Calculated properties

| Crystal | Symmetry | System | Functional | Remark | Surface energy [J/m2] |
|---|---|---|---|---|---|
| tetragonal NaCu2SiS2F3 | P-4 | (102) slab | r²SCAN | - | 0.3 |
| tetragonal ordered Ta0.5Nb0.5Ni3 | P4/mmm | (112) slab, spin polarisation off | r²SCAN | - | 2.5 |
| K2PrSbS4 | Cm | (11-3) surface | r2SCAN+rVV10 | - | 0.4 |
| cubic Ru3OsSi4 | Im-3m | (321) slab | r²SCAN | - | 2.0 |
| triclinic KSbP2S6 | P1 | (001) slab | r²SCAN | - | 0.0 |
| rhombohedral CaCo2GeO6 | R-3 | (2-1-16) slab, spin polarisation off | r2SCAN+rVV10 | - | 1.4 |
| tetragonal ordered Sn0.5Ge0.5Sb0.5P0.5 | P4mm | (100) slab | r2SCAN+rVV10 | - | 0.7 |
| cubic Nb6PtAl | Pm-3 | (210) slab | r²SCAN | - | 2.5 |
| tetragonal AgCuGa2Se4 | I-4 | (110) slab | r²SCAN | perhaps lowered by a distortion | 0.7 |
| cubic Cs2Zn2(SO4)3 | P213 | (100) slab | r²SCAN | - | 0.3 |
| trigonal Be13SnTe14 | P3m1 | (11-21) slab | r2SCAN+rVV10 | - | 0.6 |
| monoclinic NaSrCaGeN3 | C2/c | (001) slab | r²SCAN | - | 0.7 |
| monoclinic CsTl3Sn4TeS5 | P21 | (22-1) slab | r2SCAN+rVV10 | - | 0.3 |
| orthorhombic NaCu3O2 | Ibam | (010) slab | r²SCAN | may be polar | 1.7 |
| monoclinic ordered Ge0.75Si0.25S2 | C2 | (101) slab | r2SCAN+rVV10 | - | 0.6 |
| AgGe2P3 | Cmc21 | (311) surface | r²SCAN | may be polar | 0.6 |
| CaBi4Ti4O15 | Cmc21 | (113) surface | r²SCAN | - | 1.0 |
| rhombohedral K2BaMo2O8 | R-3m | (01-12) slab | r2SCAN+rVV10 | - | 0.5 |
| hexagonal Y8CuP5S3 | P63/mmc | (10-13) slab | r²SCAN | - | 1.6 |
| monoclinic Ag2MgGeS4 | Pc | (010) slab | r²SCAN | - | 0.4 |
| anti-K2NiF4-type Ba4Bi2O | - | (001) slab | r2SCAN+rVV10 | - | 0.4 |
| cubic CaAuSn | F-43m | (331) slab | r²SCAN | - | 0.8 |
| rhombohedral Ag2MgTe2 | R-3m | (11-20) slab | r2SCAN+rVV10 | - | 0.5 |
| LaSb | P-6m2 | (10-11) surface | r²SCAN | - | 0.8 |